Computed values

NaIBr3 [P-1, triclinic] by WC (remark: doubtful) -> electron band mass 1.74 m₀
Ca4Mg4SiGe3 [I4mm] by r²SCAN (remark: doubtful) -> electron band mass 0.26 m₀
SrCaMg4Al4N8 [P1] by r²SCAN -> electron band mass 0.31 m₀
BaScAuS3 [Cmcm, orthorhombic] by PBEsol -> electron band mass 0.97 m₀